Within r²SCAN+rVV10, LaPtAs in I41md is found to have a ΔEf of -1.44 eV atom⁻¹. Within MACE-MPA-0 (machine-learned potential), Sc2Rh4Cu2B in I4/mmm is found to have a ΔEf of -0.68 eV atom⁻¹. Within LDA, Hg2ZnSTe2 in I-4m2 is found to have a ΔEf of -0.26 eV atom⁻¹. TiCr2VC2 in P63/mmc was studied in OFR2 (remark: doubtful: it includes the strain energy of another functional's geometry), where its ΔEf equals -0.28 eV atom⁻¹. Within r²SCAN+rVV10, FeRh2Zn in P4/mmm is found to have a ΔEf of -0.38 eV atom⁻¹. Y3ScIn4 in Im-3m was studied in LDA (remark: doubtful: it includes the strain energy of another functional's geometry), where its ΔEf equals -0.53 eV atom⁻¹. cubic perovskite PbHfO3 was studied in LDA, where its ΔEf equals -2.95 eV atom⁻¹. Mg3TaSe4 in Cmmm was studied in MACE-MPA-0 (machine-learned potential), where its ΔEf equals -0.80 eV atom⁻¹. WMo2Pt in Amm2 was studied in PET-MAD-S 1.6 (machine-learned potential), where its ΔEf equals -0.02 eV atom⁻¹. Rb2K2AgAuAs2 in Pm was studied in r²SCAN, where its ΔEf equals -0.55 eV atom⁻¹. AsOF in P21 (initialized in the P21 phase) was studied in RPA@r²SCAN (remark: doubtful: it includes the strain energy of another functional's geometry), where its ΔEf equals -1.72 eV atom⁻¹. Within PBEsol, Ge3O4 in Pbam is found to have a ΔEf of -1.42 eV atom⁻¹. Within vdW-DF-C09, OsS2Br12 in C2/m (remark: doubtful: it includes the strain energy of another functional's geometry) is found to have a ΔEf of -0.65 eV atom⁻¹. Cd2Au2AsSb in P3m1 was studied in HSE06 (remark: doubtful: it includes the strain energy of another functional's geometry), where its ΔEf equals -0.02 eV atom⁻¹. Within PET-OMAD-S (machine-learned potential), ZrTe in P-6m2 is found to have a ΔEf of -0.99 eV atom⁻¹. ZrSn3Se6Te2 in P3m1 was studied in HSE06 (remark: doubtful: it includes the strain energy of another functional's geometry), where its ΔEf equals -0.58 eV atom⁻¹. Mg6SnAl in P4/mmm was studied in PBEsol, where its ΔEf equals -0.08 eV atom⁻¹. Within r²SCAN+D3(BJ), InPTe in C2/m is found to have a ΔEf of -0.11 eV atom⁻¹. Within OFR2, CuClI in P-1 (remark: doubtful: it includes the strain energy of another functional's geometry) is found to have a ΔEf of -0.48 eV atom⁻¹. Within LDA, Rb2PtC6N6 in P-31m (remark: doubtful: it includes the strain energy of another functional's geometry) is found to have a ΔEf of 0.06 eV atom⁻¹. Within WC, Pb8S3O2SeTe2 in Pmm2 (remark: doubtful: it includes the strain energy of another functional's geometry) is found to have a ΔEf of -0.50 eV atom⁻¹. AuNCO in Cmcm was studied in TPSS (remark: doubtful: it includes the strain energy of another functional's geometry), where its ΔEf equals 0.45 eV atom⁻¹. CePtGa2 in Cmcm was studied in PET-OMat-S (machine-learned potential), where its ΔEf equals -0.85 eV atom⁻¹. Mg2YSbO6 in R3 was studied in LDA, where its ΔEf equals -2.92 eV atom⁻¹. Within PBEsol, SnSiMn6Ge4 in P6/mmm is found to have a ΔEf of -0.14 eV atom⁻¹. Within r²SCAN, In4NP2Sb in Pmm2 is found to have a ΔEf of -0.10 eV atom⁻¹. Fe8Co4GaGe3 in P-43m was studied in AM05 (remark: doubtful: it includes the strain energy of another functional's geometry), where its ΔEf equals -0.20 eV atom⁻¹. SnHfSe4 in P-42c was studied in SevenNet-l3i5 (machine-learned potential), where its ΔEf equals -0.63 eV atom⁻¹. Within BEEF-vdW, Li3VSe4 in Imm2 (remark: doubtful: it includes the strain energy of another functional's geometry) is found to have a ΔEf of -0.83 eV atom⁻¹. MgLa2O4 in Cmce was studied in MACE-MPA-0 (machine-learned potential), where its ΔEf equals -3.33 eV atom⁻¹. Within PET-OMAD-S (machine-learned potential), Mg4Hg3Se3Te4 in R3m is found to have a ΔEf of -0.64 eV atom⁻¹. Sc4Co2PdZn in R-3m (moments aligned ferromagnetically) was studied in vdW-DF2 (remark: doubtful: it includes the strain energy of another functional's geometry), where its ΔEf equals -0.48 eV atom⁻¹.